DFT results

NaLiHfF6 (#149) was studied in PBEsol, where its computed band-gap energy equals 7.76 eV.
CuZnO2 (P3m1) was studied in r²SCAN, where its computed band-gap energy equals 0.00 eV.
Within HSE03, TiSiC2 (#186) (-0.75% uniaxial strain along [11-20]) is found to have a computed band-gap energy of 1.71 eV.
Within HISS, rock-salt GaTe (at 2 GPa) is found to have a computed band-gap energy of 0.00 eV. Measurements on GaTe (layered, C2/m) at ambient pressure find a band gap of 1.8 eV (0 K).
Within PBEsol, Zr4V5 (#139) is found to have a computed band-gap energy of 0.00 eV.
C8H6Br4 (#2) (at 8 GPa) was studied in r²SCAN+D3(BJ), where its computed band-gap energy equals 2.75 eV.
Ag4Au5Zn (#10) (+1% uniaxial strain along [100], other dimensions held) was studied in PBEsol, where its computed band-gap energy equals 0.00 eV.
Ba2SrY3Ag3Al3 (#44) was studied in HSE06, where its computed band-gap energy equals 0.00 eV.
CSe2 (#205) (at 1.5 GPa) was studied in vdW-DF2, where its computed band-gap energy equals 2.10 eV.
Within PBEsol, HfPdAu6 (#5) is found to have a computed band-gap energy of 0.00 eV.
Within M08-SO, Ga2Al3BAs6 (#8) (-1.2% biaxial strain in the (010) plane) is found to have a computed band-gap energy of 3.22 eV.
Within HSEsol, a two-dimensional structure of SnInBiTe4 (+2% uniaxial strain along a shortest lattice vector) is found to have a computed band-gap energy of 0.72 eV.
Hf2Ni2AlAs (#122) (+2% uniaxial strain along [001], other dimensions held) was studied in GW (G0W0 from HSE06), where its computed band-gap energy equals 1.01 eV.
URuB4 (Cmmm) was studied in r²SCAN, where its computed band-gap energy equals 0.00 eV.
Within LDA, Ga2AlPAs2 (#44) (-3% biaxial strain in the (010) plane) is found to have a computed band-gap energy of 0.67 eV.
Within HSE06, Cu4SnGeTe6 (#8) is found to have a computed band-gap energy of 0.00 eV.